Q: What does DFT (PBE) give for W4Hf3Si5 [Cm, No. 8] (+0.75% (001) biaxial strain)?
A: The d_max from Hf to its first coordination shell is 3.600 Å and the εzz (z normal to the (001) plane) is -0.595 %.

Task: estimate the DFT (PBEsol) result for Sn2HfGeSi2N8 [Cm, No. 8] (-1.6% strain applied along the [001] axis).
Answer: d_max from Hf to its first coordination shell 2.218 Å and mean strain normal to the load axis 0.344 %

Task: estimate the DFT (PBE) result for HfTiGe2Si2 [F222, No. 22] (-1.2% (001) biaxial strain).
Answer: d_max from Hf to its first coordination shell 2.881 Å and εzz (z normal to the (001) plane) 0.501 %

Q: What does DFT (PBE) give for HfTiNi2Sn2 [Pmn2_1, No. 31]?
A: The d_max from Hf to its first coordination shell is 2.654 Å.

Q: What does r2SCAN meta-GGA give for MgHf2O5 [Cmcm, No. 63] (-2.4% strain applied along the [010] axis)?
A: The d_max from Hf to its first coordination shell is 2.217 Å and the mean strain normal to the load axis is 0.739 %.

Task: estimate the DFT (PBEsol) result for monoclinic HfO2 [P21/c] (at 2.5 GPa).
Answer: d_max from Hf to its first coordination shell 2.213 Å and ΔV/V -1.418 %

Q: What does DFT (PBEsol) give for HfZrTi2O8 [Pmm2]?
A: The d_max from Hf to its first coordination shell is 2.012 Å.

Q: What does DFT (PBE) give for HfTiSiGe [Pmm2] (at 6 GPa)?
A: The d_max from Hf to its first coordination shell is 3.024 Å and the ΔV/V is -5.073 %.

Q: What does DFT (PBE) give for HfTiNi2Si4 [Pm, No. 6] (+2% strain applied along the [100] axis)?
A: The d_max from Hf to its first coordination shell is 3.139 Å and the mean strain normal to the load axis is -0.636 %.

Task: estimate the DFT (PBEsol) result for HfWZr2Si4 [Pm, No. 6] (-3% strain applied along the [010] axis).
Answer: d_max from Hf to its first coordination shell 2.881 Å and mean strain normal to the load axis 1.058 %

Q: What does r2SCAN meta-GGA give for HfSn3O8 [C222, No. 21] (-0.75% (001) biaxial strain)?
A: The d_max from Hf to its first coordination shell is 2.104 Å and the εzz (z normal to the (001) plane) is 0.889 %.

Task: estimate the DFT (PBEsol) result for HfVO4 [Pc, No. 7] (+1.5% (010) biaxial strain).
Answer: d_max from Hf to its first coordination shell 2.292 Å and εzz (z normal to the (010) plane) -1.669 %

Task: estimate the DFT (PBE) result for HfNbN2 [C2/m, No. 12] (+1.2% strain applied along the [100] axis).
Answer: d_max from Hf to its first coordination shell 2.276 Å and mean strain normal to the load axis -0.320 %

Task: estimate the DFT (PBEsol) result for HfZr2Ti2N5 [Immm, No. 71] (+1% (001) biaxial strain).
Answer: d_max from Hf to its first coordination shell 2.235 Å and εzz (z normal to the (001) plane) -0.660 %

Task: estimate the r2SCAN meta-GGA result for HfTiSi2 [P2_1/m, No. 11] (+2.4% (001) biaxial strain).
Answer: d_max from Hf to its first coordination shell 2.817 Å and εzz (z normal to the (001) plane) -1.883 %

Task: estimate the r2SCAN meta-GGA result for Hf4CN2 [Cmme, No. 67].
Answer: d_max from Hf to its first coordination shell 2.286 Å

Q: What does DFT (PBE) give for HfTiSi4 [Amm2] (-2.4% biaxial strain in the (010) plane)?
A: The d_max from Hf to its first coordination shell is 2.987 Å and the εzz (z normal to the (010) plane) is 1.782 %.

Q: What does r2SCAN meta-GGA give for Hf2SnGeO8 [Cmmm, No. 65] (-1.5% (010) biaxial strain)?
A: The d_max from Hf to its first coordination shell is 2.088 Å.

Q: What does DFT-LDA give for Hf2AlTiC4 [Pmmm]?
A: The d_max from Hf to its first coordination shell is 2.244 Å.

Task: estimate the DFT (PBEsol) result for SrSc2HfO6 [Imm2, No. 44].
Answer: d_max from Hf to its first coordination shell 2.082 Å

Task: estimate the DFT (PBE) result for Hf2Zr3MoN6 [Cm, No. 8] (-2.25% (100) biaxial strain).
Answer: d_max from Hf to its first coordination shell 2.343 Å and εzz (z normal to the (100) plane) 1.926 %

Q: What does DFT-LDA give for Pb3HfTi2O9 [Cmmm] (at 8 GPa)?
A: The d_max from Hf to its first coordination shell is 2.026 Å and the ΔV/V is -3.755 %.

Q: What does DFT (PBE) give for Hf3WO8 [Cmmm, No. 65] (-0.5% (001) biaxial strain)?
A: The d_max from Hf to its first coordination shell is 2.117 Å and the εzz (z normal to the (001) plane) is 0.444 %.

Task: estimate the r2SCAN meta-GGA result for Hf4TiC5 [Immm, No. 71].
Answer: d_max from Hf to its first coordination shell 2.318 Å